Computed values

Within GGA-PBEsol, a neutral Ti-on-Al antisite in TiMn2Al (space group P4/mmm) (32-atom cell) is found to have a density of states within about 0.4 eV of the Fermi level of 0.797 states/eV per atom, a spin polarisation near the Fermi level of -52.83 %, a net spin moment of the cell of 21.39 μB and a largest spin moment on one atom of 1.681 μB.
Within r²SCAN+rVV10, Mg2WRh3 (space group P4/mmm) is found to have a density of states within about 0.4 eV of the Fermi level of 0.580 states/eV per atom.
Within GGA-PBEsol, a (110) film of TiV5 (about 14 Å thick ({211} on the underlying cubic axes)) is found to have a density of states within about 0.2 eV of the Fermi level of 1.495 states/eV per atom.
Platinum substituting for aluminum in cubic TiAl3 (1 out of 24) was studied in optB88-vdW (remark: doubtful: it includes the strain energy of another functional's geometry), where its substitution energy equals -2.34 eV.
Within BLYP, Ti2NbMoFe2 (space group C2/m) is found to have a calculated band gap of 0.00 eV.
Within r²SCAN, the Sc5GeTe4(100) surface (space group I4/m) (9.1 Å thick layer) is found to have a mean distance to the nearest neighbour of 2.746 Å, a distance between the film's outermost nuclei of 8.699 Å and a shortest distance between two atoms of 2.600 Å.
Within optB88-vdW, titanium substituting for zirconium (site 1 of 2) in Zr3Ta4C7 (space group C2/m) (1 out of 9) is found to have a density of states within about 0.4 eV of the Fermi level of 0.280 states/eV per atom.
A neutral zinc vacancy defect (site 3 of 3) in Ba2Pt3PdZn4 (space group P-4m2) (30-site supercell) was studied in r²SCAN, where its density of states within about 0.4 eV of the Fermi level equals 0.284 states/eV per atom.
Within r²SCAN, LuY2Fe6Co3 (space group R-3m) is found to have a volume of 15.2 Å³ per atom.
A neutral silver-on-zinc antisite (14-fold site) in AgCu2Zn3 (space group P4/mmm) (24-site supercell) was studied in LDA (remark: doubtful), where its density of states within about 0.4 eV of the Fermi level equals 0.246 states/eV per atom.
Within HSE, a sheet of GeSb2Te4 (space group Pbam) (2 layers thick) is found to have an electron affinity of 3.80 eV.
The (110) surface of Mn5Fe2Ni3 (space group P4/mmm) (4.0 Å film) was studied in HSE (remark: doubtful: it includes the strain energy of another functional's geometry), where its surface energy equals 1.29 J/m².